First-principles data

1. gaseous ReOF5, name: pentafluorooxorhenium: ωB97M-V//ωB97X-D3(BJ) O 2p share of the orbital emptied by vertical ionization 57 %, F 2p share of the orbital emptied by vertical ionization 34 %, Re 5d share of the orbital emptied by vertical ionization 7 %, root-mean-square radius of the orbital emptied by vertical ionization 1.6 Å
2. methylated amorphous SiO2 as a model for SiOCH, with 2.8 Si–CH3 nm⁻² and 1.4 OH nm⁻², reaction O-H* + Ru(acac)2(CO)2 → O-Ru(acac)(CO)2* + Hacac (Ru(acac)2(CO)2 = bis(acetylacetonato)dicarbonylruthenium) at a full inhibitor layer of bis(dimethylamino)dimethylsilane (bound by SiMe2(NMe2)2 + H* → SiC4H12N* + C2H7N; 0.7 per nm²), supercell area of 1.45 nm²: rev-vdW-DF2//r2SCAN+rVV10 (remark: not checked against measurements; from a constrained structure, not a true saddle; one patch of a glass that a learned potential made; the slab may have a lower form) transition-state energy (relative to the separated reactants) 0.71 eV, activation barrier (from the adsorbed state) 1.43 eV, shift of the transition-state energy by the inhibitor (inhibited less uninhibited surface, each at its best site) 0.33 eV
3. the gas-phase reaction Zn(NEt2)2 → Zn(NHEt)(NEt2) + C2H4: ωB97M-V//PBE0-D3(BJ) (remark: not checked against measurements) activation enthalpy at 298 K (one step) 267.3 kJ/mol, Gibbs energy of activation at 298 K and 1 bar (one step) 264 kJ/mol, Gibbs energy of activation at 500 K and 1 bar (one step) 261 kJ/mol, Gibbs energy of activation at 700 K and 1 bar (one step) 258 kJ/mol
4. non-crystalline InGaZnO4, O atom (neighbours In at 2.10 Å (which has 5 O), In at 2.12 Å (5 O), In at 2.13 Å (5 O); 2.85 Å from the defect) at an O vacancy (charge +2; the missing O was bonded to 1 In, 1 Ga and 1 Zn; nearest metals Zn at 2.3 Å, In at 2.6 Å, Ga at 2.7 Å, Zn at 3.2 Å and In at 3.4 Å): r2SCAN (remark: not checked against measurements; a learned potential made the glass; without the cell's charged background, about 0.2 eV higher per unit of positive charge; with the core hole its sign may differ) initial-state O 1s binding-energy shift (relative to its element's mean in the defect-free film) 0.23 eV, initial-state O 1s binding-energy shift (relative to the same atom without the defect) 0.62 eV
5. bare Si(100) in the p(2×2) buckled-dimer reconstruction, C atom (bonded to 2 F, and to 2 Si of the surface) of intact adsorbed CF2, adsorbed at an areal density of 0.85/nm²: r2SCAN on r2SCAN+rVV10 geometries Bader charge of C (ground state) 0.11 e, Bader charge of C (with the core hole, counting its charge) -0.20 e, adsorbate's gain of Bader electrons with the core hole (which overstates the charge transfer) 0.61
6. N on O's site in amorphous In-Ga-Zn oxide (In:Ga:Zn = 1:4:1), at an O site originally bonded to Ga at 1.82 Å, Zn at 1.96 Å, In at 2.08 Å, Fermi level at the conduction band minimum, against ½N2 and ½O2: DD-PBE0 (remark: a learned potential made the glass; not checked against measurements, and a related check on crystals missed; a single hole may be bound too weakly; one site in one model) formation energy (charge 0) 4.53 eV
7. gas-phase dissociative ionization e⁻ + EtOH → CH2CH2OH + H⁺ + 2 e⁻, parent molecule: ethanol: B2GP-PLYP-D3(BJ)//ωB97X-D3(BJ) (remark: this method's mean absolute error is over its lab check's limit) thermochemical threshold energy at 0 K 17.81 eV
8. bixbyite In2O3 [Ia-3], Al on In's site, on the In site with 6 O neighbours at a mean 2.18 Å, net spin 1 μB at charge +1 and 0 μB at charge 0, in a metastable form at charge +1: HSE06 (remark: such values missed their lab check) effective phonon energy (charge +1, along the +1/0 configuration coordinate) 27 meV, relaxation energy (charge 0, from the geometry of charge +1) 1.15 eV, Huang Rhys factor (charge 0, from the geometry of charge +1) 30, effective phonon energy (charge 0, along the +1/0 configuration coordinate) 34 meV, emission width at 0 K (electron capture at charge +1) 0.53 eV
9. a (100) superlattice of rutile TiO2 and SiO2, 2 and 2 cation planes in turn, stress-free, space group Pmn21, the ideal rutile cell's axes: r2SCAN+rVV10 (remark: not checked against measurements; undoped rutile TiO2 comes out much too soft) mean polar displacement of Ti along a 0.000 Å, mean polar displacement of Ti along b 0.034 Å, mean polar displacement of Ti along c 0.000 Å, ionic polarization from formal charges 5.7 μC/cm²
10. wurtzite AlN [P63mc], B on N's site, charge +4, B relaxed off the site, like an interstitial beside a vacancy, no free-carrier scattering, 1e20 defects/cm³: PBEsol (partly with r2SCAN force constants) + T-matrix and Boltzmann transport (remark: the same calculation in r2SCAN missed its lab check on dopants that give free carriers; the defect's scattering is probably a little low) mean phonon-defect scattering rate from the force-constant change alone (2 THz) 2.2 ns⁻¹, mean phonon-defect scattering rate from the force-constant change alone (3 THz) 14 ns⁻¹, mean phonon-defect scattering rate from the force-constant change alone (4 THz) 110 ns⁻¹, mean phonon-defect scattering rate from the force-constant change alone (6 THz) 290 ns⁻¹, mean phonon-defect scattering rate from the force-constant change alone (8 THz) 260 ns⁻¹, mean phonon-defect scattering rate from the force-constant change alone (12 THz) 220 ns⁻¹
11. 2H-MoS2 [P63/mmc], W on Mo's site, 2H polytype, at the measured lattice, charge 0, atom: S with 1 W at 2.40 Å and 2 Mo at 2.41 Å, 2.4 Å from the defect: r2SCAN Bader charge of S (ground state) -0.64 e, change in the Bader charge of S (from the perfect crystal) -0.02 e
12. gas-phase dissociation Bi(OMe)2 → Bi(OMe) + OCH3: r2SCAN-D4//ωB97X-D3(BJ) (remark: not checked against measurements) bond dissociation energy at 0 K 2.07 eV
13. gas-phase MgF⁺ production via e⁻ + MgF(NH2) → MgF⁺ + NH2 + 2e⁻: ωB97M-V//ωB97X-D3(BJ) (remark: not checked against measurements) thermochemical threshold energy at 0 K 11.36 eV
14. hydrolytic cleavage of the silicon–carbon bond in Si(CH2SiH3)2F-CH2SiH3 (a molecular model for SiC or SiCO) by liquid water, associative mechanism, in pure water, 3 extra water molecules treated explicitly: PBE0-D3(BJ)/SMD//B3LYP-D4 (remark: this method missed its lab check; in ωB97M-V/SMD it lies below a neighboring minimum, so is no barrier from that side) Gibbs energy of the second transition state relative to the separated reactants (H transfer, 25 °C) 108.6 kJ/mol
15. gaseous GaCl2(NCMe), name: (acetonitrile)dichlorogallium: ωB97M-V//ωB97X-D3(BJ) (remark: not checked against measurements) adiabatic electron affinity (the anion is in loosely held pieces) 3.08 eV
16. amorphous Ta2O5 with 4.7 OH per nm², H2O adsorbed on a full inhibitor layer of aniline (bound by aniline + OH* → C6H6N* + H2O; 3.9 per nm²), 1.27 nm² cell, gas at 10 Pa: transition-state theory on ωB97M-V//r2SCAN+rVV10 (remark: r2SCAN+rVV10 missed its lab check on layers' densities and losses; one patch of a glass that a learned potential made; the slab has a lower form) log10 of the equilibrium fractional coverage by the intact molecule, ignoring reactions (250 °C) -4.1
17. gaseous Bi(vinyl)⁺, doublet, cation of: vinylbismuth: ωB97X-D3(BJ) Bi-C distance (center to ligand) 2.136 Å
18. second transition state (TS2) in the mechanism by which H3PO4 cleaves the Ti–O bond of TiF3-OTi(OH)3 (a cluster representing TiO2) in water, 3 further explicit waters, etchant at 1 mol/L, a path on which the metal first binds the new group; at this point: H transfer: ωB97M-V/SMD//B3LYP-D4 Ti-O Wiberg bond order (bond to the leaving group) 0.51, intrinsic atomic orbital charge on the central Ti 1.62 e, intrinsic atomic orbital charge on the leaving O -0.79 e
19. O vacancy close to the Si(001)/SiO2 interface, within a-SiO2, 3.9 Å beyond interface 2, first shell of 2 Si: TASK (remark: one site in one model; shallow levels aren't counted) stable charge across the gap of Si 0.00 e
20. substitutional La at the Al site in an amorphous Al2O3 stack between TaN(001) electrodes with 4.8 extra O/nm², site 2.6 Å from the electrode's outer plane (interface 1), 4 O neighbours, 8.0×10¹³ /cm²: PBEsol (remark: one site in one model; includes a wider rearrangement of the stack; not checked against measurements) formation energy at the electrode's Fermi level (against double hcp La and fcc Al) -1.28 eV
21. antiparallel bilayer of Bi2Se3 on InSe midway between AbbA BaCbA and AbbA CbAcB stacking, stacking sequence read from the bottom up, capital letters denote anions, lattice-matched by strain: HSE06-D3(BJ) on r2SCAN+rVV10 geometries (remark: not checked against measurements; sensitive to the layer spacing, which this method didn't relax) energy relative to AbbA BaCbA stacking 20.71 meV per unit cell
22. vacuum-separated HfO2 (110) slab containing 2 cation planes and constructed from the tetragonal structure (space group P42/nmc), indexing cell 3.6 Å × 3.6 Å × 5.2 Å, H2O uptake of 2 per 26 Å² per side: one-shot HSE06 on r2SCAN+rVV10 orbitals and geometries (remark: not checked against measurements; sensitive to the arrangement of H; the k-mesh can miss a band edge) ionisation energy (mean of both faces) 6.31 eV, electron affinity (mean of both faces) 0.72 eV, calculated band gap (counting any surface states) 5.6 eV
23. EI fragmentation Rh(CO)(PH3) + e⁻ → [PH3]⁺ + Rh(CO) + 2e⁻ (gas phase): ωB97M-V//ωB97X-D3(BJ) (remark: not checked against measurements) thermochemical threshold energy at 0 K 11.17 eV
24. decomposition of surface-bound SiH3SiH2SiH2 to surface-bound SiH2SiH2 and SiH3 on silicon-terminated Mo3Si(110): harmonic transition-state theory on rev-vdW-DF2 (remark: this method missed its lab check on barriers) log10 of the backward rate constant in s⁻¹ (300 °C, per site at unit coverages) 1.8
25. L11 PtCu [R-3m]: r2SCAN + spin-orbit coupling (remark: not checked against measurements) Fermi surface area summed over both spins 34.2 Å⁻², mean Fermi velocity 7.78 ×10⁵ m/s, density of states at the Fermi level 0.383 states/(eV atom)
26. free-standing (110) slab of polar orthorhombic (Pca21) ZrO2 with 3 cation layers, polar c axis, bare surfaces: r2SCAN+rVV10 (remark: not checked against measurements; the film left that phase as it relaxed, and what it became depends on the search) effective coordination number in cation layer 1 (counted from the surface, mean of both faces) 4.9, effective coordination number in cation layer 2 (counted from the surface, mean of both faces) 5.8
27. amorphous In-Ga-Zn oxide (In:Ga:Zn = 4:2:3), Zn atom (neighbours O at 1.90, 1.97, 2.00 and 2.06 Å; nearest metal Zn at 3.18 Å; 2.22 Å from the defect) at interstitial H (charge +1; as a hydroxyl; nearest metals Zn at 2.2 Å, Zn at 2.6 Å, In at 2.6 Å, In at 2.7 Å and In at 2.8 Å): r2SCAN ΔSCF (remark: not checked against measurements; a learned potential made the glass; without the cell's charged background, about 0.2 eV higher per unit of positive charge) core-level Zn 2p binding-energy shift (relative to its element's mean in the defect-free film) 0.03 eV
28. bare ruthenium(0001), (2,4-dimethylpentadienyl)(ethylcyclopentadienyl)ruthenium adsorbed on a full inhibitor layer of butylphosphonic acid (bound by BuPO3H2 → PC4H10O3* + ½ H2; 5.7 per nm²), A = 1.57 nm², P = 10 Pa: transition-state theory on optB88-vdW//r2SCAN+rVV10 (remark: not checked against measurements; the reference layer relaxed to a lower form; with estimated vibrations) log10 of the equilibrium fractional coverage by the intact molecule, ignoring reactions (250 °C) -8.3
29. amorphous Al2O3 with 7.2 OH per nm², reaction Ru(tmm)(CO)3 → Ru(tmm)(CO)2* + CO (Ru(tmm)(CO)3 = tricarbonyl(trimethylenemethane)ruthenium) at a full inhibitor layer of (dimethylamino)trimethylsilane (bound by SiMe3(NMe2) + H* → SiC3H9* + C2H7N; 2.7 per nm²), less one molecule per cell,, 1.11 nm² cell, gas at 10 Pa: transition-state theory on HSE06-D3(BJ)//r2SCAN+rVV10 (remark: not checked against measurements; one patch of a glass that a learned potential made; the slab has a lower form; with estimated vibrations) Arrhenius activation energy of the reaction from the adsorbed state (250 °C) 1.79 eV, log10 of the rate constant of the reaction from the adsorbed state in s⁻¹ (250 °C) -4.2, log10 of the reverse rate constant in s⁻¹ (250 °C) 11.5, log10 of the reaction probability per collision (250 °C) -15.0
30. reaction cyclo[CH(SiH2)CHCHCHCH]* → (Cp)* + SiH2* on Ni/Si-terminated NiSi(010) (axes b < a < c): rev-vdW-DF2 Si-C distance in the transition state (breaking bond) 2.46 Å, magnitude of the transition state's imaginary frequency (rigid slab) 255 cm-1, net Bader charge on the adsorbate in the transition state -1.28 e, zero-point correction to the forward barrier -0.08 eV
31. Pt⁻ + OH channel in DEA to Pt(OH) in the gas phase: ωB97M-V//ωB97X-D3(BJ) (remark: not checked against measurements) thermochemical threshold energy at 0 K 1.19 eV
32. amorphous mixed oxide of indium, gallium and zinc in the atomic proportions 3:1:2, O atom (bonded to 3 In and 1 Zn; 3.22 Å from the defect) at an O vacancy (charge 0; the missing O was bonded to 2 In and 1 Ga; nearest metals In at 1.5 Å, In at 1.6 Å, Ga at 2.9 Å, Ga at 3.1 Å and In at 3.4 Å): HSE06 on r2SCAN geometries (remark: such values missed their lab check; a learned potential made the glass; it may ionize in a larger cell; includes a lasting rearrangement of the glass) quadrupole coupling C_Q of ¹⁷O -2.07 MHz